Rb2NaAgTiSe4 in C222, #21
functional: AM05
hole mass (harmonic mean over directions): 0.945 m_e
highest zone-centre vibration of the computed cell: 327.5 cm⁻¹

BaGaInS4 in P4/nbm, #125
functional: r²SCAN
hole mass (harmonic mean over directions): 1.172 m_e

InGaAl6N8 in P3m1, #156
functional: WC
hole mass (harmonic mean over directions): 0.780 m_e

Zr3Pt4Sb4 in I-42m, #121
functional: r²SCAN
remark: doubtful
hole mass (harmonic mean over directions): 0.494 m_e

Na2ThPbSeS3 in Pm
functional: r²SCAN+SOC
hole mass (harmonic mean over directions): 0.818 m_e

Mg5S4Se in C2/m
functional: PBEsol
remark: doubtful
hole mass (harmonic mean over directions): 0.685 m_e

AgLi2AsS4 in I-42m, #121
functional: r²SCAN
hole mass (harmonic mean over directions): 1.284 m_e

Sr2HgP2 in I4/mmm, #139
functional: LAK
hole mass (harmonic mean over directions): 0.472 m_e

Zr2PtS3Se3 in P3m1, #156
functional: optB88-vdW
hole mass (harmonic mean over directions): 0.876 m_e

ordered GaP0.2As0.8 in I-4m2, #119
functional: PBEsol+D3(BJ)
hole mass (harmonic mean over directions): 0.119 m_e

MgCdZnSeS2 in C2, #5
functional: optB88-vdW
hole mass (harmonic mean over directions): 0.427 m_e

Cd5MgS4Te2 in P3m1
functional: r²SCAN
hole mass (harmonic mean over directions): 0.312 m_e